First-principles data

Formula	Symmetry	System	Method	Result
Cd₂HgZnSe₄	Amm2, #38	-	r²SCAN	volume 27 Å³/atom
Ga2SiS	I-42d	+2% uniaxial strain along [100], other dimensions held	DD-RSH-CAM	computed smallest direct gap 2.072 eV
Ba₃Ti₂S₇	I4/mmm, #139	-	GGA-PBEsol	lowest optical phonon at the zone centre (negative if imaginary) 16.54 cm⁻¹
SrHfF₆	Fm3̄m, #225	in the CaHfF₆ lattice	r²SCAN	computed band gap 8.3 eV